Computed values

compound & space group & system & functional & remark & electron band mass [m₀] & observed \\
\hline
Zn4S2SeTe & Pm & - & r²SCAN & - & 0.18 & - \\
monoclinic Cl1 I5 K2 Na4 & C2/m, No. 12 & [010], [001] shear strain component = +2.4% & WC & - & 0.32 & - \\
Au2N2C2SO & Pm & - & PBEsol+D3 & - & 0.89 & - \\
triclinic Nb2 O5 & P1̄, No. 2 & P = 12 GPa & rev-vdW-DF2 & - & 1.34 & Nb2 O5 (α): electron mass 4 m_e (oxygen-deficient, n-type, Seebeck effect) \\
rhombohedral Ca1 N2 Zr1 & R3̄m, No. 166 & - & PBEsol & - & 0.24 & - \\
GaB3N4 & Imm2 & at 8 GPa & rev-vdW-DF2 & - & 0.36 & - \\
rhombohedral H1 I2 Sc1 & R3m, No. 160 & [11̄00], [0001] shear strain component = +3% & LDA & doubtful & 0.85 & - \\
trigonal Ca1 O6 Se1 Si1 & P312, No. 149 & - & TASK & - & 0.89 & - \\
monoclinic Br3 Hg1 & C2, No. 5 & - & vdW-DF2 & doubtful: it relaxed to a cell whose proportions differ from the given one's by over 8% & 0.51 & - \\
C14H22CuN4 & P-1 & at 1 GPa & r2SCAN+D3(BJ)-ATM & doubtful & 4.39 & - \\
rhombohedral Cd1 S1 Se1 Zn1 & R3m, No. 160 & - & r²SCAN & - & 0.14 & - \\
4H-SiC & P6₃mc, No. 186 & - & TASK & - & 0.33 & electron mass 0.36 m_e (4H, conductivity) \\
triclinic C₁₂H₁₂N₂Te₂ & P1̄, No. 2 & P = 4 GPa & r2SCAN+D3(BJ) & - & 0.81 & - \\
rhombohedral Al1 As3 Ga3 Sb1 & R3m, No. 160 & - & r²SCAN & doubtful: the gap is so narrow that the bands may be inverted & 0.05 & - \\
tetragonal Ca3 Hf1 O7 Sn1 & I4mm, No. 107 & - & r²SCAN & - & 0.43 & - \\
rhombohedral I2 K1 Tl1 & R3̄m, No. 166 & - & vdW-DF-cx & - & 0.40 & - \\
fergusonite LuNbO₄ & - & uniaxial [010] strain of +1% & PBEsol & doubtful & 1.53 & - \\
rhombohedral Hf2 Pt1 Se6 & R3̄, No. 148 & - & GLLB-SC & - & 0.62 & - \\
Ba2SrSn2O7 & I4/mmm & at 10 GPa & HSE06 & - & 0.37 & - \\
tetragonal Ba1 Li2 O4 Si1 & I4̄2m, No. 121 & fixed Li₂BaGeO₄ cell & HLE16 & - & 0.62 & - \\
tetragonal Mg2 S2 Se1 Zn1 & I4mm, No. 107 & - & LDA & - & 0.38 & - \\
C4Cl3CoO4Si & R3 & - & rVV10 & - & 3.52 & - \\
C7H5Br2NO2 & P-1 & -3% uniaxial strain along [001] & r2SCAN+D3(BJ) & doubtful & 6.13 & - \\
Ga1 In3 Te4 & - & 2D slab, uniaxial Δa/a0 = +0.75%, with a the shortest lattice vector & r²SCAN & - & 0.20 & - \\